First-principles data

| Crystal | Space group | Method | Remark | Formation energy from the elements [eV/atom] |
|---|---|---|---|---|
| OsRuFe<sub>2</sub>P<sub>4</sub> | Pm | LAK | doubtful: it includes the strain energy of another functional's geometry | -0.2 |